Simulation summary

- Ge5Si2C9 (space group Pm): GFN1-xTB (tight binding) N(E) within ~0.4 eV of E_F 0.219 states/eV per atom, G_VRH 52.06 GPa, polycrystalline Young's modulus (Hill) 135.8 GPa, VRH Poisson's ratio 0.304